First-principles data

2H-tungsten(IV) selenide [P6_3/mmc], (N_{Se}–Mo_{W}) defect complex
functional: HSE06
E_bind (E_F at the VBM, positive = bound): -0.10 eV
E_bind (E_F at midgap, positive = bound): -0.12 eV
E_bind (E_F at the CBM, positive = bound): -0.12 eV
E_bind (neutral defects, positive = bound): -0.10 eV